compound	system	theory	remark	result
CH₃CH₂CH₂CH₂(ads) → CH₃CH₂CH₂CH(ads) + H(ads) on the Mo(110) surface	-	optB88-vdW//rev-vdW-DF2	not checked against measurements	reaction energy (each species adsorbed separately) -0.37 eV
adsorbate-free MgO(100)	etch step *MgF + HF(g) → *MgF-F + H (on 1 O) (HF splitting its H-F bond; once the site has reacted with 1 HF), 1.41 nm² surface cell	HSE06-D3(BJ)//r²SCAN+rVV10	not checked against measurements; other bonds change too; the product isn't quite the equation's	reaction energy (from the separated reactants to the product) -0.99 eV
H loss from adsorbed MoO(NH₂)Cl₂ to give MoO(NH)Cl₂* and H* on β-Mo₂N(001) with Mo/N termination	-	r²SCAN+rVV10//rev-vdW-DF2	this method puts whole depositions too far uphill	reaction energy (each species adsorbed separately) 0.19 eV
(110) surface of NiAl with 6.5 terrace Cl per nm²	etch step *AlCl + *Cl → AlCl2(g) (the Al is an adatom, and takes Cl from the terrace), 0.92 nm² surface cell	RPBE//r²SCAN+rVV10	not checked against measurements	reaction energy (to the adsorbed products, before desorption) -0.31 eV; reaction energy (to the adsorbed product in its lowest form found) -0.48 eV